HSE06 on r2SCAN geometries gives an H atom (neighbours Zn at 1.54 Å (which has 3 O), In at 2.31 Å (6 O); nearest O at 2.47 and 2.55 Å) at an O vacancy with one H 4.1 Å away (charge 0; as H on metal; the missing O was bonded to 2 In and 1 Zn; the metals nearest to the vacant site are In at 1.8 Å, In at 1.9 Å, Zn at 2.2 Å, Zn at 2.5 Å and In at 3.5 Å) in low-density non-crystalline InGaZnO$_{4}$ (mass density 5.24 g/cm³) (remark: not checked against measurements; a learned potential made the glass; this form is never the stable one in HSE06) an isotropic hyperfine coupling a$_{iso}$(¹H) of 7.1 MHz, a smallest-magnitude principal value of the ¹H hyperfine tensor of 6.3 MHz, a ¹H hyperfine interaction along the principal axis of second-strongest coupling of 6.6 MHz and a principal hyperfine parameter A$_{ii}$ of ¹H (largest in magnitude) of 8.5 MHz.